Calculated properties

YZnAsO (R-3m) by r2SCAN meta-GGA -> per-axis rms displacement of Y atoms from equilibrium at 0 K 0.037 Å, per-axis rms displacement of Zn atoms from equilibrium at 0 K 0.047 Å, per-axis rms displacement of As atoms from equilibrium at 0 K 0.040 Å, per-axis rms displacement of O atoms from equilibrium at 0 K 0.057 Å
bismuth diselenide (BiSe2) (C2/m) by r²SCAN+rVV10 -> per-axis rms displacement of Bi atoms from equilibrium at 0 K 0.039 Å, per-axis rms displacement of Se atoms from equilibrium at 0 K 0.046 Å
Rb2LiPO4 (Cmc2_1) by r2SCAN meta-GGA -> per-axis rms displacement of Rb atoms from equilibrium at 0 K 0.051 Å, per-axis rms displacement of Li atoms from equilibrium at 0 K 0.079 Å, per-axis rms displacement of P atoms from equilibrium at 0 K 0.045 Å, per-axis rms displacement of O atoms from equilibrium at 0 K 0.066 Å
Ta2S3 (P6_322) by r2SCAN meta-GGA -> per-axis rms displacement of Ta atoms from equilibrium at 0 K 0.027 Å, per-axis rms displacement of S atoms from equilibrium at 0 K 0.043 Å
CrSb3(PO4)6 (R3) by r²SCAN+U -> per-axis rms displacement of Cr atoms from equilibrium at 0 K 0.037 Å, per-axis rms displacement of Sb atoms from equilibrium at 0 K 0.029 Å, per-axis rms displacement of P atoms from equilibrium at 0 K 0.038 Å, per-axis rms displacement of O atoms from equilibrium at 0 K 0.059 Å
Ca2VO3 (P-3m1) by r²SCAN+U -> per-axis rms displacement of Ca atoms from equilibrium at 0 K 0.043 Å, per-axis rms displacement of V atoms from equilibrium at 0 K 0.039 Å, per-axis rms displacement of O atoms from equilibrium at 0 K 0.054 Å
ordered Zr0.5Ti0.5S2 (C2/m) by r²SCAN+rVV10 -> per-axis rms displacement of Zr atoms from equilibrium at 0 K 0.043 Å, per-axis rms displacement of Ti atoms from equilibrium at 0 K 0.055 Å, per-axis rms displacement of S atoms from equilibrium at 0 K 0.050 Å
YInSeS (R3m) by r²SCAN+rVV10 -> per-axis rms displacement of Y atoms from equilibrium at 0 K 0.043 Å, per-axis rms displacement of In atoms from equilibrium at 0 K 0.057 Å, per-axis rms displacement of Se atoms from equilibrium at 0 K 0.045 Å, per-axis rms displacement of S atoms from equilibrium at 0 K 0.055 Å
Ta6Zn7 (R-3m) by r2SCAN meta-GGA -> per-axis rms displacement of Ta atoms from equilibrium at 0 K 0.028 Å, per-axis rms displacement of Zn atoms from equilibrium at 0 K 0.039 Å
half-Heusler HfNiSn (F-43m) by r2SCAN meta-GGA -> per-axis rms displacement of Hf atoms from equilibrium at 0 K 0.029 Å, per-axis rms displacement of Ni atoms from equilibrium at 0 K 0.038 Å, per-axis rms displacement of Sn atoms from equilibrium at 0 K 0.032 Å
gamma-eucryptite (LiAlSiO4) by r2SCAN meta-GGA -> per-axis rms displacement of Li atoms from equilibrium at 0 K 0.085 Å, per-axis rms displacement of Al atoms from equilibrium at 0 K 0.044 Å, per-axis rms displacement of Si atoms from equilibrium at 0 K 0.042 Å, per-axis rms displacement of O atoms from equilibrium at 0 K 0.057 Å
CuGaTeSe (I2_12_12_1) by r²SCAN+rVV10 -> per-axis rms displacement of Cu atoms from equilibrium at 0 K 0.052 Å, per-axis rms displacement of Ga atoms from equilibrium at 0 K 0.045 Å, per-axis rms displacement of Te atoms from equilibrium at 0 K 0.038 Å, per-axis rms displacement of Se atoms from equilibrium at 0 K 0.042 Å
Ca2H3Br (P-3m1) by r2SCAN meta-GGA -> per-axis rms displacement of Ca atoms from equilibrium at 0 K 0.054 Å, per-axis rms displacement of H atoms from equilibrium at 0 K 0.148 Å, per-axis rms displacement of Br atoms from equilibrium at 0 K 0.048 Å
ThRu2 (Fd-3m) by r2SCAN meta-GGA -> per-axis rms displacement of Th atoms from equilibrium at 0 K 0.035 Å, per-axis rms displacement of Ru atoms from equilibrium at 0 K 0.041 Å
CuPdTeO6 (C2/c) by r2SCAN meta-GGA -> per-axis rms displacement of Cu atoms from equilibrium at 0 K 0.043 Å, per-axis rms displacement of Pd atoms from equilibrium at 0 K 0.030 Å, per-axis rms displacement of Te atoms from equilibrium at 0 K 0.029 Å, per-axis rms displacement of O atoms from equilibrium at 0 K 0.053 Å
D8m pentatungsten trisilicide by r2SCAN meta-GGA -> per-axis rms displacement of W atoms from equilibrium at 0 K 0.027 Å, per-axis rms displacement of Si atoms from equilibrium at 0 K 0.044 Å
CaScGaS4 (Imma) by r2SCAN meta-GGA -> per-axis rms displacement of Ca atoms from equilibrium at 0 K 0.050 Å, per-axis rms displacement of Sc atoms from equilibrium at 0 K 0.048 Å, per-axis rms displacement of Ga atoms from equilibrium at 0 K 0.042 Å, per-axis rms displacement of S atoms from equilibrium at 0 K 0.052 Å
K2Sc2NpS6 (C2/m) by r²SCAN+rVV10 -> per-axis rms displacement of K atoms from equilibrium at 0 K 0.063 Å, per-axis rms displacement of Sc atoms from equilibrium at 0 K 0.047 Å, per-axis rms displacement of Np atoms from equilibrium at 0 K 0.031 Å, per-axis rms displacement of S atoms from equilibrium at 0 K 0.052 Å
Rh2MnAl (Fm-3m) by r2SCAN meta-GGA -> per-axis rms displacement of Rh atoms from equilibrium at 0 K 0.033 Å, per-axis rms displacement of Mn atoms from equilibrium at 0 K 0.039 Å, per-axis rms displacement of Al atoms from equilibrium at 0 K 0.048 Å
ordered TiGe0.75Si0.25 (P2_1/m) by r2SCAN meta-GGA -> per-axis rms displacement of Ti atoms from equilibrium at 0 K 0.041 Å, per-axis rms displacement of Ge atoms from equilibrium at 0 K 0.037 Å, per-axis rms displacement of Si atoms from equilibrium at 0 K 0.046 Å
RhBO3 (R-3c) by r2SCAN meta-GGA -> per-axis rms displacement of Rh atoms from equilibrium at 0 K 0.028 Å, per-axis rms displacement of B atoms from equilibrium at 0 K 0.049 Å, per-axis rms displacement of O atoms from equilibrium at 0 K 0.050 Å
Sr4RhTaO8 (Cmmm) by r2SCAN meta-GGA -> per-axis rms displacement of Sr atoms from equilibrium at 0 K 0.041 Å, per-axis rms displacement of Rh atoms from equilibrium at 0 K 0.028 Å, per-axis rms displacement of Ta atoms from equilibrium at 0 K 0.026 Å, per-axis rms displacement of O atoms from equilibrium at 0 K 0.061 Å
CaSnB2S6 (R-3) by r2SCAN meta-GGA -> per-axis rms displacement of Ca atoms from equilibrium at 0 K 0.056 Å, per-axis rms displacement of Sn atoms from equilibrium at 0 K 0.039 Å, per-axis rms displacement of B atoms from equilibrium at 0 K 0.061 Å, per-axis rms displacement of S atoms from equilibrium at 0 K 0.058 Å
Li3AlMo2O6(AsO4)2 (P-1) by r2SCAN meta-GGA -> per-axis rms displacement of Li atoms from equilibrium at 0 K 0.104 Å, per-axis rms displacement of Al atoms from equilibrium at 0 K 0.044 Å, per-axis rms displacement of Mo atoms from equilibrium at 0 K 0.033 Å, per-axis rms displacement of As atoms from equilibrium at 0 K 0.034 Å, per-axis rms displacement of O atoms from equilibrium at 0 K 0.057 Å
bcc sodium by r2SCAN meta-GGA -> per-axis rms displacement of Na atoms from equilibrium at 0 K 0.100 Å
SrGe7P12 (R-3) by r2SCAN meta-GGA -> per-axis rms displacement of Sr atoms from equilibrium at 0 K 0.082 Å, per-axis rms displacement of Ge atoms from equilibrium at 0 K 0.041 Å, per-axis rms displacement of P atoms from equilibrium at 0 K 0.050 Å
DyAg2In (Fm-3m) by r2SCAN meta-GGA -> per-axis rms displacement of Dy atoms from equilibrium at 0 K 0.037 Å, per-axis rms displacement of Ag atoms from equilibrium at 0 K 0.047 Å, per-axis rms displacement of In atoms from equilibrium at 0 K 0.040 Å
In2SnTe (I-42d) by r²SCAN+rVV10 -> per-axis rms displacement of In atoms from equilibrium at 0 K 0.047 Å, per-axis rms displacement of Sn atoms from equilibrium at 0 K 0.044 Å, per-axis rms displacement of Te atoms from equilibrium at 0 K 0.043 Å
Na6Be8O11 (P-1) by r2SCAN meta-GGA -> per-axis rms displacement of Na atoms from equilibrium at 0 K 0.070 Å, per-axis rms displacement of Be atoms from equilibrium at 0 K 0.061 Å, per-axis rms displacement of O atoms from equilibrium at 0 K 0.059 Å
indium tantalate (InTaO4) (C2/m) by r2SCAN meta-GGA -> per-axis rms displacement of In atoms from equilibrium at 0 K 0.033 Å, per-axis rms displacement of Ta atoms from equilibrium at 0 K 0.027 Å, per-axis rms displacement of O atoms from equilibrium at 0 K 0.058 Å
sulvanite copper niobium selenide (P-43m) by r2SCAN meta-GGA -> per-axis rms displacement of Cu atoms from equilibrium at 0 K 0.050 Å, per-axis rms displacement of Nb atoms from equilibrium at 0 K 0.034 Å, per-axis rms displacement of Se atoms from equilibrium at 0 K 0.042 Å
scheelite-type barium molybdate (I4_1/a) by r2SCAN meta-GGA -> per-axis rms displacement of Ba atoms from equilibrium at 0 K 0.038 Å, per-axis rms displacement of Mo atoms from equilibrium at 0 K 0.038 Å, per-axis rms displacement of O atoms from equilibrium at 0 K 0.066 Å